Calculated properties

Task: estimate the r2SCAN+rVV10 result for Li2La2Ti3O10 in I4/mmm (at 12 GPa).
Answer: reciprocal of the direction-averaged inverse hole effective mass 1.295 m_e